Computed values

When C3Hf2Mo [P6_3mc] is calculated with DFT-PBE, the density of states within about 0.4 eV of the Fermi energy is 0.642 states/eV per atom, the spin polarization near the Fermi level is 6.45 % and the maximum site-projected spin moment is 0.227 μB. When a two-dimensional structure of CrSBr (chromium sulfide bromide) is calculated with DFT (r2SCAN), the E_vac − E_CBM is 5.56 eV. We ran DFT (r2SCAN) on PtCoO2 [R-3m] (-4.5% uniaxial strain along [11-20], other dimensions held) and found that its ⟨d_NN⟩ is 1.898 angstrom, its shortest Pt–neighbor distance in the first coordination shell is 1.989 angstrom and its distance from platinum to the furthest atom in its first coordination sphere is 1.989 angstrom. When Al3B5Sb8 [Pm] is calculated with DFT (LDA) (remark: doubtful: it includes the strain energy of another functional's geometry), the formation enthalpy is 0.41 eV per atom. We ran PET-OMat-S (machine-learned potential) on AsNi2SbZn2 [P4mm] (uniaxial strain ∥ [001]: -0.5%) (remark: without LO-TO splitting) and found that its highest phonon wavenumber at q = 0 (without LO–TO splitting) is 224 cm⁻¹. We ran SevenNet-0 (machine-learned potential) on Ba2RuTaO6 [Fm-3m] and found that its formation enthalpy is -2.48 eV per atom. When Al2Mo [I4/mmm] is calculated with PET-OMat-S (machine-learned potential), the formation enthalpy is -0.12 eV per atom. We ran DFT-PBE on RuPt4 [I4/mmm] (+1.5% biaxial strain in the (001) plane) and found that its average in-plane stress (tensile positive) is 4.638 GPa. When LaCuOSe (lanthanum copper oxyselenide) [P4/nmm] (+3% equibiaxial strain in (001)) is calculated with DFT-PBEsol, the strain-induced change in total energy is 13.62 meV per atom and the average in-plane stress (tensile positive) is 4.058 GPa. As measured, Si3N4 (amorphous) has an electron mass of 0.5 m_e (film, approximate value). When β-silicon nitride is calculated with LAK, the CBM effective mass is 0.51 m₀. When InCrBr3 [P21/c] (-1.5% biaxial strain in the (001) plane, other dimensions held) is calculated with DFT (LDA), the total magnetic moment per atom is 0.80 μB per atom. We ran DFT (LDA) on calomel (mercurous chloride) (+2% equibiaxial strain in (100)) and found that its CBM effective mass is 0.67 m₀. We ran DFT-PBE on tetragonal dimolybdenum nitride (-1% equibiaxial strain in (110)) and found that its ε_⊥ (normal to the (110) plane) is 0.841 %. We ran DFT (LDA) on GdRu2 [Fd-3m] and found that its length of lattice vector a is 7.414 angstrom, its density ρ is 11.71 g cm⁻³, its ⟨d_NN⟩ is 2.772 angstrom, its shortest Gd–neighbor distance in the first coordination shell is 3.074 angstrom and its distance from gadolinium to the furthest atom in its first coordination sphere is 3.211 angstrom. We ran PET-OMAD-S+D3(BJ) (machine-learned potential) on B7N8Sc [Cm] and found that its incompressibility is 154 GPa. We ran DFT-PBE on Ag3AuIn4 [P3m1] and found that its computed bandgap is 0.00 eV. When NbSe8Ta [P422] (+0.8% equibiaxial strain in (001)) is calculated with PET-OMAD-S (machine-learned potential), the cell volume per atom is 22.3 Å³ per atom. When a two-dimensional structure of BiSbSe2Te (biaxially strained in plane by +1%) is calculated with HSE06@PBE, the computed bandgap is 1.25 eV. When C5MoNb2Ta2 [Imm2] is calculated with PET-OMat-S (machine-learned potential), the incompressibility is 301 GPa. We ran DFT-PBEsol on Hg2SSe [Cm] and found that its incompressibility is 54 GPa. When AuPd3Sn2 [P-3m1] (uniaxial strain ∥ [1-100]: +2%) is calculated with DFT-PBEsol, the density of states within about 0.2 eV of the Fermi energy is 0.361 states/eV per atom, the strain-induced change in total energy is 1.622 meV per atom and the σ_uniaxial (tensile > 0) is 1.340 GPa. As measured, SrTiO3 (Pm-3m) at ambient pressure has a band gap of 3.2 eV (bulk). When SrTiO3 [Amm2] (at 6 GPa) is calculated with HSEsol, the computed bandgap is 3.29 eV. When AgTa [Cmmm] is calculated with AM05, the cell volume per atom is 17.1 Å³ per atom. We ran GFN1-xTB (tight binding) on HgPb3Se4 [R-3m] and found that its minimum optical phonon frequency ω_min at the Γ point (imaginary modes negative) is 48.84 cm⁻¹.